Computed values

Q: What does PBEsol give for UOTe (space group P4/nmm) (remark: doubtful)?
A: The density of states within about 0.4 eV of the Fermi energy is 1.692 states/eV per atom and the spin polarization near EF is 91.84 %.

Task: estimate the PBEsol result for Pt substituting for Ir (PtIr) (4-fold site) in La₂Ir₃AgSb₄ (space group P-4m2) (1 in every 12 substituted).
Answer: density of states within about 0.4 eV of the Fermi energy 0.439 states/eV per atom

Q: What does LAK give for a neutral Ge monovacancy (VGe) in Mo₅Ge₃C (space group P6₃/mcm) (simulation box of 36 atoms)?
A: The density of states within about 0.4 eV of the Fermi energy is 0.722 states/eV per atom.

Task: estimate the SOGGA result for neutral antisite Ir on the Sc sublattice (IrSc) (15-fold site) in Sc₃IrO (space group Cmcm) (simulation box of 30 atoms).
Answer: density of states within about 0.4 eV of the Fermi energy 0.736 states/eV per atom

Q: What does r2SCAN+SOC give for Mg₄In₃Ga₂ (space group C2/m)?
A: The density of states within about 0.4 eV of the Fermi energy is 0.354 states/eV per atom.

Task: estimate the r2SCAN+D3(BJ)-ATM+SOC result for NbIr₃ (space group Pm-3m).
Answer: density of states within about 0.4 eV of the Fermi energy 0.394 states/eV per atom

Task: estimate the HSE06 result for BaPtGa (space group P2₁3).
Answer: density of states within about 0.4 eV of the Fermi energy 0.519 states/eV per atom

Task: estimate the AM05 result for Au substituting for Mg (AuMg) (site 5 of 7) in Mg₁₄ZrAl (space group Amm2) (1 in every 28 substituted).
Answer: density of states within about 0.4 eV of the Fermi energy 0.449 states/eV per atom

Q: What does r2SCAN give for Se substituting for As (SeAs) (next to 1 Ca, 3 Y and 2 Zr) in CaY₂ZrAs₄ (space group P2/m) (1 in every 16 substituted)?
A: The density of states within about 0.4 eV of the Fermi energy is 0.146 states/eV per atom.

Q: What does PBEsol give for a neutral Sb vacancy in La4SbN2 (space group P21/m) (28-atom cell)?
A: The density of states within about 0.4 eV of the Fermi energy is 0.705 states/eV per atom.

Q: What does r2SCAN give for Zn substituting for Al (ZnAl) in Ca₂AlO₄ (space group I4/mmm) (1 in every 5 substituted)?
A: The density of states within about 0.4 eV of the Fermi energy is 0.552 states/eV per atom.

Q: What does r2SCAN+rVV10 give for VWO4 (space group I41md)?
A: The density of states within about 0.4 eV of the Fermi energy is 0.357 states/eV per atom.

Q: What does vdW-DF3-opt1 give for neutral antisite Y on the Ga sublattice (YGa) in CaYPd₄Ga₂ (space group P-6m2) (simulation box of 32 atoms)?
A: The density of states within about 0.4 eV of the Fermi energy is 0.501 states/eV per atom.

Q: What does r2SCAN give for a neutral Sr monovacancy (VSr) in Sr₂IrPt₃Al₄ (space group P-4m2) (simulation box of 30 atoms)?
A: The density of states within about 0.4 eV of the Fermi energy is 0.377 states/eV per atom.

Task: estimate the r2SCAN result for neutral antisite Nb on the Pd sublattice (NbPd) in NbPt₅Pd₂ (space group I4/mmm) (simulation box of 32 atoms).
Answer: density of states within about 0.4 eV of the Fermi energy 0.727 states/eV per atom

Q: What does HSE06 give for a neutral Hf vacancy (site 1 of 5) in Hf5ZrC3N3 (space group P3m1) (36-atom cell)?
A: The density of states within about 0.4 eV of the Fermi energy is 0.161 states/eV per atom.

Task: estimate the r2SCAN result for neutral antisite Ni on the Ir sublattice (NiIr) in IrRh₂NiAl₄ (space group R-3m) (simulation box of 32 atoms).
Answer: density of states within about 0.4 eV of the Fermi energy 0.474 states/eV per atom

Q: What does LDA give for Nb substituting for Sb (NbSb) (site 2 of 4) in Sb₈Te₃ (space group R-3m) (Nb doping level: 4.17%)?
A: The density of states within about 0.4 eV of the Fermi energy is 0.332 states/eV per atom.

Task: estimate the vdW-DF2 result for a neutral Rh-on-Al antisite (site 5 of 6) in Ir3RhAl6 (space group P3m1) (30-atom cell).
Answer: density of states within about 0.4 eV of the Fermi energy 0.515 states/eV per atom

Task: estimate the r2SCAN+rVV10 result for the (010) surface plane of orthorhombic NiGe (space group Pnma) (6.9 Å thick film).
Answer: density of states within about 0.4 eV of the Fermi energy 0.493 states/eV per atom

Q: What does AM05 give for Hf substituting for Ca (HfCa) in CaY₂InN (space group P4/mmm) (Hf doping level: 25%)?
A: The density of states within about 0.4 eV of the Fermi energy is 0.335 states/eV per atom.

Q: What does BEEF-vdW give for a neutral Rh monovacancy (VRh) in RuRhAl₁₂ (space group Amm2) (simulation box of 56 atoms)?
A: The density of states within about 0.4 eV of the Fermi energy is 0.339 states/eV per atom.

Task: estimate the HSE06 result for Y₂CoAl (space group P4/mmm).
Answer: density of states within about 0.4 eV of the Fermi energy 0.402 states/eV per atom, spin polarization near EF 17.80 % and largest single-site spin moment (m_max) 1.776 μB

Task: estimate the HSE06 result for La substituting for Ba in Ba2Au (space group I4/mmm) (1 in 18).
Answer: density of states within about 0.4 eV of the Fermi energy 0.797 states/eV per atom